Ta4N3 [I4/mmm]
functional: DFT-PBEsol
D(E) averaged from about 0.2 eV below to about 0.2 eV above EF: 0.326 states/eV per atom

ZrSn2 [I4/mcm]
functional: DFT-r2SCAN
D(E) averaged from about 0.2 eV below to about 0.2 eV above EF: 0.404 states/eV per atom

AuGaO2 [R-3m]
functional: DFT (LDA)
D(E) averaged from about 0.2 eV below to about 0.2 eV above EF: 0.085 states/eV per atom

rutile molybdenum dioxide
functional: SCAN
D(E) averaged from about 0.2 eV below to about 0.2 eV above EF: 0.193 states/eV per atom
electron spin polarization in an energy window around EF: 100 %
largest local spin magnetic moment μ_spin: 1.855 μB

rutile CrO2 [P42/mnm]
functional: r2SCAN+SOC
remark: not the ground state
D(E) averaged from about 0.2 eV below to about 0.2 eV above EF: 0.364 states/eV per atom
largest local spin magnetic moment μ_spin: 2.068 μB
maximum on-site orbital magnetic moment (absolute value): 0.029 μB

Bi2Te3-type indium(III) telluride, uniaxially strained by +2.4% along [0001]
functional: DFT-r2SCAN
D(E) averaged from about 0.2 eV below to about 0.2 eV above EF: 0.275 states/eV per atom

Si5C3 [Amm2]
functional: TM
D(E) averaged from about 0.2 eV below to about 0.2 eV above EF: 0.225 states/eV per atom

Cr6PdPtN2 [Fm-3m]
functional: DFT-HSE06
D(E) averaged from about 0.2 eV below to about 0.2 eV above EF: 0.526 states/eV per atom

ZnPdCuSn [I-4m2]
functional: DFT (LDA)
D(E) averaged from about 0.2 eV below to about 0.2 eV above EF: 0.282 states/eV per atom
Fermi velocity averaged over the Fermi surface: 8.004 10⁵ m/s

PtSnTe3S [P3m1], uniaxially strained by +1% along [11-20]
functional: rVV10
D(E) averaged from about 0.2 eV below to about 0.2 eV above EF: 0.518 states/eV per atom
E(ε) − E(0): 0.346 meV/atom
applied uniaxial stress (σ > 0 for tension): 0.517 GPa

Tl4H3F [I4/mmm], fixed K4H3F cell
functional: DFT-HSE06
D(E) averaged from about 0.2 eV below to about 0.2 eV above EF: 0.105 states/eV per atom

LaRh2Zn3 [P6/mmm]
functional: DFT-PBEsol
D(E) averaged from about 0.2 eV below to about 0.2 eV above EF: 0.526 states/eV per atom
isotropic shear modulus μ (Hill approximation): 38.81 GPa
isotropic Young's modulus in the Voigt–Reuss–Hill (VRH) scheme: 105.4 GPa
elastic tensor component C11: 147.9 GPa
elastic tensor component C12: 97.27 GPa
elastic tensor component C13: 105.5 GPa

BaPdInAl2 [I4mm]
functional: DFT-PBEsol
D(E) averaged from about 0.2 eV below to about 0.2 eV above EF: 0.525 states/eV per atom
isotropic shear modulus μ (Hill approximation): 29.07 GPa
isotropic Young's modulus in the Voigt–Reuss–Hill (VRH) scheme: 75.74 GPa
elastic tensor component C11: 109.2 GPa
elastic tensor component C12: 26.49 GPa
elastic tensor component C13: 52.91 GPa

TiRh7 [Fm-3m]
functional: DFT-HSE06
D(E) averaged from about 0.2 eV below to about 0.2 eV above EF: 0.816 states/eV per atom

La2Ir3Ge [R-3m]
functional: DFT (LDA)
D(E) averaged from about 0.2 eV below to about 0.2 eV above EF: 0.598 states/eV per atom

NbTiMo4 [Cmm2]
functional: DFT-r2SCAN
D(E) averaged from about 0.2 eV below to about 0.2 eV above EF: 0.786 states/eV per atom
free-carrier plasma energy averaged over all directions: 6.430 eV
direction-averaged ρλ: 7.540 10⁻¹⁶ Ω m²